Simulation summary

| Compound | Symmetry | Method | Remark | Result |
|---|---|---|---|---|
| Fe3Sn on ZnO(0001) | - | r²SCAN with HSE06 band edges | this method failed its lab check | n-type Schottky barrier height -0.08 eV |
| Fe4PdPt5 | P4/mmm | r²SCAN + SOC | - | MAE/V 6.96 MJ/m³; magneto-crystalline anisotropy energy E_MCA 1.5 meV per magnetic atom |